DFT results

compound & system & theory & remark & 2D polarisation P$_∥$ parallel to the layer [pC/m] & electrostatic potential offset of the upper vacuum from the lower vacuum [V] & effective charge from the dipole moment per metal atom divided by its polar displacement [e] \\
\hline
SnS-type single-layer SiGeSeTe (top sublayer Si + Se, bottom sublayer Ge + Te) & structure relaxed starting from a polar configuration & HSE06 on r2SCAN+rVV10 geometries & not checked against measurements; another form is lower than the polar one & 501 & -0.434 & 5.0 \\